(101) face of α-cristobalite (SiO2) bearing 4.9 single silanols (≡Si–OH) per square nanometre, reaction O-H* + Si2Cl6 → O-SiCl3* + SiHCl3 (first ligand exchange; SiCl3 = trichlorosilyl), simulation cell of area 1.63 nm²
functional: r²SCAN+rVV10
equilibrium length of the product's newly created Si-O bond: 1.59 Å